Computed values

Task: estimate the r2SCAN+D3(BJ) result for Hf3PtS8 (space group No. 10).
Answer: mean atomic volume 21.6 Å³/atom

Q: What does r2SCAN give for the (001) SrTlO2Br surface (space group No. 11) (slab thickness = 16.4 Å)?
A: The EA is 3.35 eV.

Q: What does WC give for ordered Mg0.25Cd0.5Hg0.25Se (space group No. 121) (remark: doubtful: it includes the strain energy of another functional's geometry)?
A: The formation energy is -0.62 eV atom⁻¹.

Task: estimate the LDA result for the (100) NpRh2Ge2 surface (space group No. 139) (slab thickness = 4.0 Å).
Answer: electron work function 4.32 eV

Q: What does r2SCAN+rVV10 give for the (11-20) LiReO3 surface (space group No. 161) (slab thickness = 10.1 Å)?
A: The density of electronic states g(E) within roughly 0.2 eV on either side of the Fermi level is 0.406 states/eV per atom.

Task: estimate the r2SCAN+SOC result for a Ga_{Ca} center (6-fold site) in Ca5Ir3O12 (space group No. 189) (substituted fraction x = 1/10).
Answer: density of electronic states g(E) within roughly 0.4 eV on either side of the Fermi level 0.394 states/eV per atom

Q: What does PBEsol give for ordered IrAsTe0.25Se0.75 (space group No. 146)?
A: The compression modulus is 169 GPa.

Q: What does HSE06 give for the (100) surface of CaZn2Si2 (space group I4/mmm) (6.3 Å film) (remark: doubtful: it includes the strain energy of another functional's geometry)?
A: The γ_surf is 0.95 J/m².

Q: What does PBEsol give for ZrCuSn (space group No. 62)?
A: The formation energy is -0.46 eV atom⁻¹.

Q: What does N12-SX give for MgCuP (space group No. 216)?
A: The computed smallest valence-to-conduction band gap at the same k-point is 1.824 eV and the reciprocal of the direction-averaged inverse hole effective mass is 0.277 m0.

Q: What does PBEsol give for an Ir_{Pt} center (11-fold site) in Pt2Si (space group No. 157) (substituted fraction x = 1/18)?
A: The density of electronic states g(E) within roughly 0.4 eV on either side of the Fermi level is 0.263 states/eV per atom.

Task: estimate the r2SCAN result for the (11-20) surface of LaAuO (space group R-3m) (6.1 Å film).
Answer: ionization energy 3.63 eV

Q: What does r2SCAN+D3(BJ) give for YInI6 (space group No. 5)?
A: The m_e* is 1.26 m0.

Q: What does PET-OMat-S (machine-learned potential) give for YNi4Sn6 (space group No. 121)?
A: The compression modulus is 82 GPa.

Q: What does PBEsol+DMFT give for Ti4C2SnPb (space group No. 10)?
A: The largest long-lived d-shell local moment in the paramagnetic state is 0.102 μB, the maximum short-time (τ = 0) d-shell moment is 1.577 μB and the mass enhancement m*/m is 1.135.

Task: estimate the vdW-DF2 result for the (010) TiCoSi surface (space group No. 11) (slab thickness = 3.6 Å).
Answer: magnetic moment 0.05 μB per atom

Task: estimate the BEEF-vdW result for a (10-11)-oriented film of Al (thickness ~11 Å, Co replacing the outermost Al atoms).
Answer: density of electronic states g(E) within roughly 0.2 eV on either side of the Fermi level 0.493 states/eV per atom

Q: What does HSE06 give for the (100) surface of Cs2RbI3 (space group Immm) (8.0 Å film)?
A: The γ_surf is 0.15 J/m².

Task: estimate the HSE03 result for the (010) Ba2AuCu surface (space group No. 38) (slab thickness = 11.3 Å) (remark: doubtful).
Answer: density of electronic states g(E) within roughly 0.2 eV on either side of the Fermi level 0.758 states/eV per atom

Q: What does PBEsol give for a Fe_{Pt} center in fluorite-type PtAl2 (substituted fraction x = 1/16) (remark: doubtful)?
A: The total spin magnetic moment of the cell is 1.251 μB.

Q: What does LDA give for a neutral Se-on-Te antisite (next to 1 Hf and 2 Zr) in HfZrSe3Te (space group Pm) (24-atom cell, from the pure elements) (remark: doubtful: it includes the strain energy of another functional's geometry)?
A: The energy of formation is -0.60 eV.

Q: What does SCAN+rVV10 give for the (0001) surface of Rh3Al4 (space group R-3m) (20.2 Å film)?
A: The density of electronic states g(E) within roughly 0.2 eV on either side of the Fermi level is 0.447 states/eV per atom.

Q: What does PBEsol give for BeZnS2 (space group Pmn21)?
A: The m_e* is 0.39 m0.

Q: What does AM05 give for the (010) Rh2CuAl8 surface (space group No. 12) (slab thickness = 6.8 Å)?
A: The electron work function is 4.19 eV.